First-principles data

[PBEsol] YGeS [P4/nmm, no. 129]: single-crystal elastic constant C33 = 154.9 GPa, single-crystal elastic constant C44 = 38.64 GPa, Poisson's ratio (Voigt–Reuss–Hill average) = 0.236, polycrystalline longitudinal sound velocity = 5.542 km/s, transverse wave speed c_T in a polycrystalline solid = 3.256 km/s, elastic-constant Debye temperature T_D = 394.6 K